DFT results

- orthorhombic Na₂LiAgSe₂ [Ibam]: DFT (r2SCAN) Ag 4d electron count per atom (filled states) 9.9, band center ε_4d − E_VBM of occupied Ag states -3.65 eV, Se 4p electron count per atom (filled states) 5.2, band center ε_4p − E_VBM of occupied Se states -1.97 eV
- monoclinic Cs₂TlLaBr₆ [P2₁/c]: r²SCAN+rVV10 mean Bader charge on cesium atoms 0.86 e, mean Bader charge on thallium atoms 0.69 e, mean Bader charge on lanthanum atoms 2.00 e, mean Bader charge on bromine atoms -0.73 e
- Rb2NpZrO6 [Fm-3m]: r²SCAN+U magnetic moment per atom 0.00 μB per atom
- hexagonal Tm₅In₃ [P6₃/mcm]: DFT (r2SCAN) Tm 5d electron count per atom (filled states) 1.9, Tm 5d-band center vs. EF (occupied states) -1.35 eV, In 5s electron count per atom (filled states) 1.2, In 5s-band center vs. EF (occupied states) -5.50 eV, In 5p electron count per atom (filled states) 2.6, In 5p-band center vs. EF (occupied states) -1.49 eV
- KLiCuI3 [P21/m]: r²SCAN+rVV10 mean Bader basin volume V_Bader of K 21.7 Å³, mean Bader basin volume V_Bader of Li 4.2 Å³, mean Bader basin volume V_Bader of Cu 15.1 Å³, mean Bader basin volume V_Bader of I 48.3 Å³
- hexagonal Au₂ZnGa₂ [P6₃/mmc]: DFT (r2SCAN) atomic volume 18.6 Å^3/atom
- tetragonal Li₂AlBS₄ [I-4]: r²SCAN shifted to the HSE06 gap direct-transition absorption onset at α = 1 × 10⁴ cm⁻¹ 4.76 eV, calculated excess of the optical onset over the energy gap 0.69 eV, direct-transition absorption onset at α = 10 × 10⁴ cm⁻¹ 5.36 eV, optical absorption coefficient for vertical transitions at a wavelength of 589 nm 0.00 per μm, ideal solar cell efficiency for a 0.5 μm thick absorber with direct absorption only 0.0 %
- orthorhombic MgIr₆Ga₅ [Cmmm]: DFT (r2SCAN) mean Bader basin volume V_Bader of Mg 4.6 Å³, mean Bader basin volume V_Bader of Ir 18.8 Å³, mean Bader basin volume V_Bader of Ga 9.8 Å³